Calculated properties

Task: estimate the r2SCAN+rVV10 result for bare Pd(111) following oxygen adsorption, 11.4 × 10¹⁴ cm⁻² O added (surface unit cell of 0.79 nm²) (remark: a rebuilt layer, which a real surface needn't reach; its electronic state is in doubt; r2SCAN+rVV10's magnetism here may be an artefact).
Answer: mean Bader charge (added O bonded to 3 Pd) -0.73 e and mean O-Pd bond length (added O bonded to 3 Pd) 1.970 Å

Task: estimate the r2SCAN+rVV10 result for pristine rutile SnO<sub>2</sub>(110) after adsorption of 0.8 HF/nm² (surface unit cell of 1.29 nm²) (remark: sensitive to the slab's thickness).
Answer: mean Bader charge (added F bonded to 1 Sn) -0.75 e and mean F-Sn bond length (added F bonded to 1 Sn) 1.955 Å